First-principles data

When a random alloy of GdV0.875Al0.125O3 (No. 62) is calculated with r2SCAN+U, the average magnitude of the local Gd spin moment (atomic spheres) is 6.84 Bohr magnetons and the average magnitude of the local V spin moment (atomic spheres) is 1.50 Bohr magnetons.
We ran DFT-r2SCAN on a random alloy of Gd0.25La1.75CuO4 (No. 139) and found that its average magnitude of the local Gd spin moment (atomic spheres) is 6.85 Bohr magnetons and its average magnitude of the local Cu spin moment (atomic spheres) is 0.48 Bohr magnetons.
We ran r2SCAN+rVV10 on a random alloy of Hg0.933Ru0.067S (F-43m) and found that its average magnitude of the local Ru spin moment (atomic spheres) is 0.29 Bohr magnetons.
When a random alloy of Cu2Cd0.25Mn0.75SiS4 (No. 31) is calculated with DFT-r2SCAN, the average magnitude of the local Mn spin moment (atomic spheres) is 4.18 Bohr magnetons.